Simulation summary

* Ti(NH2)(HI) adsorbed on N/Ti-terminated TiN(100): rev-vdW-DF2 (remark: some starts fell apart, so it may be short-lived) Ti-N bond length within the adsorbate 2.02 Å, longest N-H bond length within the adsorbate 1.03 Å